DFT results

When the breaking of the Ga-P bond in a cluster model of GaP, GaCl2(H2O)-PH2, on reaction with HCl in the aqueous phase (3 additional explicit water molecules, 1 M preassociated etchant, incoming ligand binds to the metal first) is calculated with ωB97M-V/SMD//B3LYP-D4 (remark: this method missed its lab check; the metal has fewer neighbors than in many solids, so may react far more easily than its film; the metal may hold too few waters; ωB97M-V's barriers on metals are below measured ones), the ΔE‡_elec(gas) contribution to ΔG‡ (25 °C) is -87.6 kJ/mol, the continuum solvation correction ΔΔG_solv to the free-energy barrier at 25 °C is 82.2 kJ/mol, the ΔZPVE term in ΔG‡ (25 °C) is -6.0 kJ/mol, the ΔH_therm contribution to ΔG‡(25 °C) is 1.7 kJ/mol and the −TΔ‡S (25 °C) is 48.7 kJ/mol. When Mg-doped polar orthorhombic ZrO2 (Pca2₁) with Mg on 3.12% of cation sites and charge-compensating vacancies on 1.56% of O sites ((111) film, equibiaxial strain +3%, one SQS realization, cell contents Zr31MgO63) is calculated with HSE06 on r2SCAN+rVV10 geometries (remark: not checked against measurements; the polar phase is strongly distorted), the calculated band gap (counting any defect levels) is 5.21 eV.